DFT results

* Mn3InN (No. 221): PBE density of states within about 0.2 eV of the Fermi energy 0.916 states/eV per atom, electron spin polarization in an energy window around E_F -20.79 %, maximum atom-resolved spin moment 1.238 μ_B
* AuAlSSe (No. 31): PBEsol density of states within about 0.2 eV of the Fermi energy 0.193 states/eV per atom
* Hf2TiN3 (No. 164): revTPSS density of states within about 0.2 eV of the Fermi energy 0.343 states/eV per atom
* tantalum carbide (TaC) (No. 194), using the TaN cell parameters: PBE density of states within about 0.2 eV of the Fermi energy 0.622 states/eV per atom, average Fermi velocity 4.516 10⁵ m/s